Simulation summary

Sc8CoAl3 (space group P63mc) was studied in r²SCAN, where its electric field gradient Vzz at Co equals 1.09 ×10²¹ V/m², its asymmetry parameter of the electric field gradient at Co equals 0.00, its size of the Co NMR quadrupolar coupling CQ equals 11.1 MHz, its highest Co NQR frequency equals 2.37 MHz, its electric field gradient Vzz at Al equals 1.09 ×10²¹ V/m² and its asymmetry parameter of the electric field gradient at Al equals 0.47.
Within r²SCAN, Na2NbPN4 (space group I-4) is found to have an electric field gradient Vzz at N of 2.86 ×10²¹ V/m², an asymmetry parameter of the electric field gradient at N of 0.27, a size of the N NMR quadrupolar coupling CQ of 1.41 MHz and a highest N NQR frequency of 1.15 MHz.
Within r²SCAN, B10 Ca2 Ir1 (space group Pbam, No. 55) is found to have an electric field gradient Vzz at Ca of 1.53 ×10²¹ V/m², an asymmetry parameter of the electric field gradient at Ca of 0.02, a size of the Ca NMR quadrupolar coupling CQ of 1.51 MHz and a highest Ca NQR frequency of 0.324 MHz.
Ag3Hf3S8 (space group R-3m) was studied in r²SCAN, where its electric field gradient Vzz at Hf equals 12.7 ×10²¹ V/m², its asymmetry parameter of the electric field gradient at Hf equals 0.20, its size of the Hf NMR quadrupolar coupling CQ equals 1031 MHz and its highest Hf NQR frequency equals 220 MHz.
Within r²SCAN+U+rVV10, Br6 Cu1 Ra2 (space group P2_1/c, No. 14) is found to have an electric field gradient Vzz at Ra of 7.99 ×10²¹ V/m², an asymmetry parameter of the electric field gradient at Ra of 0.89, an electric field gradient Vzz at Cu of -12.2 ×10²¹ V/m², an asymmetry parameter of the electric field gradient at Cu of 0.07, a size of the Cu NMR quadrupolar coupling CQ of 64.8 MHz and a highest Cu NQR frequency of 32.4 MHz.
Al1 Ga3 Ir4 Y2 (space group P-4m2, No. 115) was studied in r²SCAN, where its electric field gradient Vzz at Y equals 0.86 ×10²¹ V/m², its asymmetry parameter of the electric field gradient at Y equals 0.81, its electric field gradient Vzz at Al equals -0.27 ×10²¹ V/m², its asymmetry parameter of the electric field gradient at Al equals 0.00, its size of the Al NMR quadrupolar coupling CQ equals 0.948 MHz and its highest Al NQR frequency equals 0.284 MHz.
Co3 La4 Ru1 Si4 (space group P-4m2, No. 115) was studied in r²SCAN, where its electric field gradient Vzz at Ru equals 1.28 ×10²¹ V/m², its asymmetry parameter of the electric field gradient at Ru equals 0.75, its size of the Ru NMR quadrupolar coupling CQ equals 14.2 MHz and its highest Ru NQR frequency equals 3.93 MHz.
C12H8CoN8 (space group P-1, No. 2) was studied in r²SCAN+rVV10, where its electric field gradient Vzz at Co equals 11.5 ×10²¹ V/m², its asymmetry parameter of the electric field gradient at Co equals 0.14, its size of the Co NMR quadrupolar coupling CQ equals 117 MHz and its highest Co NQR frequency equals 24.9 MHz.
Ga1 Hf1 Mg1 Zn1 (space group Pmmm, No. 47) was studied in r²SCAN, where its electric field gradient Vzz at Ga equals 9.36 ×10²¹ V/m², its asymmetry parameter of the electric field gradient at Ga equals 0.42, its size of the Ga NMR quadrupolar coupling CQ equals 38.7 MHz and its highest Ga NQR frequency equals 19.9 MHz.
La2PdGa12 (space group P4/nbm) was studied in r²SCAN, where its electric field gradient Vzz at La equals -1.21 ×10²¹ V/m², its asymmetry parameter of the electric field gradient at La equals 0.18, its size of the La NMR quadrupolar coupling CQ equals 6.00 MHz, its highest La NQR frequency equals 1.28 MHz, its electric field gradient Vzz at Pd equals 0.51 ×10²¹ V/m² and its asymmetry parameter of the electric field gradient at Pd equals 0.00.
Ag1 Al1 Te4 Zn2 (space group I-42m, No. 121) was studied in r²SCAN+rVV10, where its electric field gradient Vzz at Al equals -0.39 ×10²¹ V/m², its asymmetry parameter of the electric field gradient at Al equals 0.00, its size of the Al NMR quadrupolar coupling CQ equals 1.37 MHz, its highest Al NQR frequency equals 0.412 MHz, its electric field gradient Vzz at Te equals -15.6 ×10²¹ V/m² and its asymmetry parameter of the electric field gradient at Te equals 0.60.
Within r²SCAN+rVV10, At5 K1 Rb4 (space group Immm, No. 71) is found to have an electric field gradient Vzz at K of 0.29 ×10²¹ V/m², an asymmetry parameter of the electric field gradient at K of 0.93, a size of the K NMR quadrupolar coupling CQ of 0.421 MHz and a highest K NQR frequency of 0.239 MHz.